Computed values

At the r2SCAN+D4 level, BiGeTe3 in R-3 shows a misfit strain for the best simple symmetry-preserving match to MoS2(0001) of 13.97 %.